| compound | space group | system | functional | remark | Eb(solute–vacancy), with Eb > 0 for attraction [eV] |
|---|---|---|---|---|---|
| cobalt disilicide | Fm-3m, No. 225 | Pd diffusion via vacancies, initial configuration Pd on Si site plus V(Si), ground-state pair has Pd shifted to the Co site | optB86b-vdW on r2SCAN geometries | not checked against measurements; a structure wasn't relaxed in its final electronic state; the host rearranges differently round the pair and the lone vacancy | 0.68 |
| tungsten carbide | P-6m2, No. 187 | Sb diffusion via vacancies, substitutional on the W site, paired with V_W | RPBE on r2SCAN geometries | not checked against measurements | 0.71 |
| TiTaN2 | I41/amd, No. 141 | Fe diffusion via vacancies, atomically ordered alloy, impurity substituting for nitrogen and paired with a vacant nitrogen site | r²SCAN | not checked against measurements | 0.05 |
| ruthenium monosilicide | Pm-3m, No. 221 | Be diffusion via vacancies, substitutional on the Ru site, paired with V_Ru | r²SCAN | not checked against measurements | 0.11 |
| HfN | Fm-3m | In migration by the vacancy mechanism, on Hf's site, paired with a vacancy of Hf | PBEsol on r2SCAN geometries | not checked against measurements | 0.16 |
| NiSi | Pnma | La migration by the vacancy mechanism, on Si's site, paired with a vacancy of Si, axes b < a < c | RPBE on r2SCAN geometries | not checked against measurements; may not be converged with the cell's size; the host rearranges differently round the pair and the lone vacancy | 1.87 |
| OsAl | Pm-3m, No. 221 | Pt diffusion via vacancies, substitutional on the Os site, paired with V_Os | optB86b-vdW on r2SCAN geometries | not checked against measurements | 0.18 |
| zirconium carbide | Fm-3m, No. 225 | Ge diffusion via vacancies, substitutional on the C site, paired with V_C | optB86b-vdW on r2SCAN geometries | not checked against measurements | 0.13 |